Simulation summary

[rev-vdW-DF2] O6S2Ti (P-3m1), lattice parameters set to ZrS2O6 values: strong-absorption onset (α = 10 μm⁻¹) = 2.502 eV, reflectance R at λ = 589 nm = 20.82 %, optical constant n at 589 nm = 2.674, extinction coefficient k at 589 nm = 0.094, optical constant n at 193 nm = 1.524, extinction coefficient k at 193 nm = 0.600
[r2SCAN meta-GGA] S4SeTi (P2/m), -2.4% equibiaxial strain in (100): strong-absorption onset (α = 10 μm⁻¹) = 1.139 eV, reflectance R at λ = 589 nm = 32.64 %, optical constant n at 589 nm = 2.751, extinction coefficient k at 589 nm = 1.505, optical constant n at 193 nm = 1.010, extinction coefficient k at 193 nm = 2.219
[r2SCAN meta-GGA] As2Cu3KRb2 (R-3m): strong-absorption onset (α = 10 μm⁻¹) = 2.014 eV, reflectance R at λ = 589 nm = 34.72 %, optical constant n at 589 nm = 3.683, extinction coefficient k at 589 nm = 0.798, optical constant n at 193 nm = 1.271, extinction coefficient k at 193 nm = 1.407
[HSE06 hybrid DFT] MgPbSe2 (Pmc21), lattice parameters set to PbCdSe2 values: strong-absorption onset (α = 10 μm⁻¹) = 3.298 eV, reflectance R at λ = 589 nm = 18.97 %, optical constant n at 589 nm = 2.543, extinction coefficient k at 589 nm = 0.000, optical constant n at 193 nm = 1.797, extinction coefficient k at 193 nm = 1.610
[r2SCAN meta-GGA] LiNbO3-type zinc metagermanate, -1.6% equibiaxial strain in (11-20): strong-absorption onset (α = 10 μm⁻¹) = 4.411 eV, reflectance R at λ = 589 nm = 12.03 %, optical constant n at 589 nm = 2.062, extinction coefficient k at 589 nm = 0.000, optical constant n at 193 nm = 2.330, extinction coefficient k at 193 nm = 0.455
[r2SCAN meta-GGA] M'-lutetium tantalate, -1.5% equibiaxial strain in (010): strong-absorption onset (α = 10 μm⁻¹) = 5.089 eV, reflectance R at λ = 589 nm = 14.07 %, optical constant n at 589 nm = 2.200, extinction coefficient k at 589 nm = 0.000, optical constant n at 193 nm = 2.534, extinction coefficient k at 193 nm = 0.928
[v2-sregTM] AsIn3S3 (Cm): strong-absorption onset (α = 10 μm⁻¹) = 2.464 eV, reflectance R at λ = 589 nm = 24.67 %, optical constant n at 589 nm = 2.942, extinction coefficient k at 589 nm = 0.288, optical constant n at 193 nm = 1.616, extinction coefficient k at 193 nm = 1.885
[r2SCAN meta-GGA] Ca2MgMoO6 (P-1), lattice parameters set to Sr2MgMoO6 values: strong-absorption onset (α = 10 μm⁻¹) = 3.153 eV, reflectance R at λ = 589 nm = 18.19 %, optical constant n at 589 nm = 2.487, extinction coefficient k at 589 nm = 0.000, optical constant n at 193 nm = 1.874, extinction coefficient k at 193 nm = 0.048
[GW (G₀W₀@r2SCAN)] Ge3PbTe4 (Pm) (remark: doubtful: the cells may differ in a second way, such as a distortion that only some of them made, so their differences needn't come from the stated change): strong-absorption onset (α = 10 μm⁻¹) = 1.214 eV, reflectance R at λ = 589 nm = 55.24 %, optical constant n at 589 nm = 5.230, extinction coefficient k at 589 nm = 2.815, optical constant n at 193 nm = 0.835, extinction coefficient k at 193 nm = 1.994
[HSE06 hybrid DFT] pyrochlore Bi2Sn2O7 (Fd-3m), +2% uniaxial strain along [110], other dimensions held: strong-absorption onset (α = 10 μm⁻¹) = 4.623 eV, reflectance R at λ = 589 nm = 15.55 %, optical constant n at 589 nm = 2.302, extinction coefficient k at 589 nm = 0.000, optical constant n at 193 nm = 2.657, extinction coefficient k at 193 nm = 1.454
[DD-RSH-CAM] Al4AsGa2P5 (P3m1), -1.5% equibiaxial strain in (0001): strong-absorption onset (α = 10 μm⁻¹) = 3.821 eV, reflectance R at λ = 589 nm = 24.55 %, optical constant n at 589 nm = 2.965, extinction coefficient k at 589 nm = 0.000, optical constant n at 193 nm = 2.286, extinction coefficient k at 193 nm = 2.987
[DFT (PBEsol)] epsilon-bismuth(III) oxide, uniaxially strained by +2% along [100]: strong-absorption onset (α = 10 μm⁻¹) = 3.088 eV, reflectance R at λ = 589 nm = 21.22 %, optical constant n at 589 nm = 2.708, extinction coefficient k at 589 nm = 0.000, optical constant n at 193 nm = 2.034, extinction coefficient k at 193 nm = 1.797 [measured: unstrained Bi2O3 (monoclinic, P21/c): refractive index = 2.45 (at 589 nm, only one index listed)]
[r2SCAN+D3(BJ)] PtS6Zr2 (P-31m), -1% equibiaxial strain in (0001): strong-absorption onset (α = 10 μm⁻¹) = 1.681 eV, reflectance R at λ = 589 nm = 38.57 %, optical constant n at 589 nm = 3.706, extinction coefficient k at 589 nm = 1.409, optical constant n at 193 nm = 1.869, extinction coefficient k at 193 nm = 1.685
[DD-r2SCANH] HfLu2MgO6 (R3): strong-absorption onset (α = 10 μm⁻¹) = 7.874 eV, reflectance R at λ = 589 nm = 9.928 %, optical constant n at 589 nm = 1.920, extinction coefficient k at 589 nm = 0.000, optical constant n at 193 nm = 2.213, extinction coefficient k at 193 nm = 0.000
[HSE06 hybrid DFT] AlKSe2 (I4/mcm), -2.4% equibiaxial strain in (001): strong-absorption onset (α = 10 μm⁻¹) = 4.696 eV, reflectance R at λ = 589 nm = 14.55 %, optical constant n at 589 nm = 2.233, extinction coefficient k at 589 nm = 0.000, optical constant n at 193 nm = 2.553, extinction coefficient k at 193 nm = 1.538
[sX-LDA] Al2AsIn3Sb4 (C2): strong-absorption onset (α = 10 μm⁻¹) = 1.698 eV, reflectance R at λ = 589 nm = 43.68 %, optical constant n at 589 nm = 4.109, extinction coefficient k at 589 nm = 1.755, optical constant n at 193 nm = 0.813, extinction coefficient k at 193 nm = 2.146
[DFT (PBEsol)] HgPb3SSe3 (Pm): strong-absorption onset (α = 10 μm⁻¹) = 1.530 eV, reflectance R at λ = 589 nm = 40.95 %, optical constant n at 589 nm = 4.063, extinction coefficient k at 589 nm = 1.374, optical constant n at 193 nm = 1.283, extinction coefficient k at 193 nm = 1.594
[DFT (PBEsol)] copper aluminum sulfide (Fdd2): strong-absorption onset (α = 10 μm⁻¹) = 2.988 eV, reflectance R at λ = 589 nm = 25.32 %, optical constant n at 589 nm = 3.022, extinction coefficient k at 589 nm = 0.093, optical constant n at 193 nm = 3.196, extinction coefficient k at 193 nm = 1.806 [measured: CuAlS2 (chalcopyrite, I-42d): refractive index = 2.4]
[SCAN] BaCaMo2O8 (I-4): strong-absorption onset (α = 10 μm⁻¹) = 4.400 eV, reflectance R at λ = 589 nm = 13.55 %, optical constant n at 589 nm = 2.165, extinction coefficient k at 589 nm = 0.000, optical constant n at 193 nm = 2.107, extinction coefficient k at 193 nm = 0.616
[DFT-LDA] As2Ba3S8 (P-3m1), +1.5% equibiaxial strain in (0001): strong-absorption onset (α = 10 μm⁻¹) = 2.855 eV, reflectance R at λ = 589 nm = 22.71 %, optical constant n at 589 nm = 2.812, extinction coefficient k at 589 nm = 0.145, optical constant n at 193 nm = 1.982, extinction coefficient k at 193 nm = 2.057
[DSH] Li8O16Se3W (P2): strong-absorption onset (α = 10 μm⁻¹) = 6.673 eV, reflectance R at λ = 589 nm = 7.698 %, optical constant n at 589 nm = 1.768, extinction coefficient k at 589 nm = 0.000, optical constant n at 193 nm = 2.159, extinction coefficient k at 193 nm = 0.018
[HSE06 hybrid DFT] GaAlO3 (Pnma), on the lattice of ScAlO3: strong-absorption onset (α = 10 μm⁻¹) = 4.924 eV, reflectance R at λ = 589 nm = 10.03 %, optical constant n at 589 nm = 1.927, extinction coefficient k at 589 nm = 0.000, optical constant n at 193 nm = 2.112, extinction coefficient k at 193 nm = 0.365
[r2SCAN meta-GGA] CaAgSb (Pnma), +1% biaxial strain in the (001) plane: strong-absorption onset (α = 10 μm⁻¹) = 1.579 eV, reflectance R at λ = 589 nm = 45.03 %, optical constant n at 589 nm = 4.556, extinction coefficient k at 589 nm = 1.511, optical constant n at 193 nm = 1.313, extinction coefficient k at 193 nm = 1.686
[r2SCAN meta-GGA] GaN3SiSn (Cc): strong-absorption onset (α = 10 μm⁻¹) = 2.678 eV, reflectance R at λ = 589 nm = 24.40 %, optical constant n at 589 nm = 2.952, extinction coefficient k at 589 nm = 0.000, optical constant n at 193 nm = 2.240, extinction coefficient k at 193 nm = 1.351
[DFT (PBEsol)] Be3Pb3S2Se4 (Cm): strong-absorption onset (α = 10 μm⁻¹) = 1.824 eV, reflectance R at λ = 589 nm = 33.51 %, optical constant n at 589 nm = 3.626, extinction coefficient k at 589 nm = 0.644, optical constant n at 193 nm = 1.646, extinction coefficient k at 193 nm = 2.071
[SOGGA11] SNF (P-421c): strong-absorption onset (α = 10 μm⁻¹) = 4.383 eV, reflectance R at λ = 589 nm = 10.55 %, optical constant n at 589 nm = 1.962, extinction coefficient k at 589 nm = 0.000, optical constant n at 193 nm = 1.297, extinction coefficient k at 193 nm = 1.082
[r2SCAN meta-GGA] zinc tantalate (P42/mnm), +1% equibiaxial strain in (100): strong-absorption onset (α = 10 μm⁻¹) = 3.929 eV, reflectance R at λ = 589 nm = 16.62 %, optical constant n at 589 nm = 2.376, extinction coefficient k at 589 nm = 0.000, optical constant n at 193 nm = 1.842, extinction coefficient k at 193 nm = 1.439
[rev-vdW-DF2] lutetium(III) sulfide (R-3m), lattice parameters set to Sc2S3 values: strong-absorption onset (α = 10 μm⁻¹) = 2.447 eV, reflectance R at λ = 589 nm = 29.96 %, optical constant n at 589 nm = 3.399, extinction coefficient k at 589 nm = 0.247, optical constant n at 193 nm = 2.353, extinction coefficient k at 193 nm = 1.591
[DD-r2SCANH] Ga4AlP5 (I-4m2), at 6 GPa: strong-absorption onset (α = 10 μm⁻¹) = 3.886 eV, reflectance R at λ = 589 nm = 25.77 %, optical constant n at 589 nm = 3.062, extinction coefficient k at 589 nm = 0.000, extinction coefficient k at 193 nm = 3.170
[HSE06 hybrid DFT] manganese(II) selenide (P-3m1), +1% equibiaxial strain in (0001): strong-absorption onset (α = 10 μm⁻¹) = 3.244 eV, reflectance R at λ = 589 nm = 19.75 %, optical constant n at 589 nm = 2.599, extinction coefficient k at 589 nm = 0.000, optical constant n at 193 nm = 2.172, extinction coefficient k at 193 nm = 1.235 [measured: unstrained MnSe (Fm-3m): refractive index = 3.12 (at 589 nm)]
[HSE06 hybrid DFT] lead(II) telluride (P63/mmc), uniaxially strained by +1% along [0001]: strong-absorption onset (α = 10 μm⁻¹) = 1.940 eV, reflectance R at λ = 589 nm = 52.90 %, optical constant n at 589 nm = 6.113, extinction coefficient k at 589 nm = 1.146, optical constant n at 193 nm = 0.817, extinction coefficient k at 193 nm = 2.178 [measured: unstrained PbTe (rock salt, Fm-3m): refractive index = 5.7 (300 K)]
[r2SCAN meta-GGA] Mg3S2Se (P63mc), at 2 GPa: strong-absorption onset (α = 10 μm⁻¹) = 5.125 eV, reflectance R at λ = 589 nm = 12.87 %, optical constant n at 589 nm = 2.119, extinction coefficient k at 589 nm = 0.000, optical constant n at 193 nm = 2.912, extinction coefficient k at 193 nm = 1.661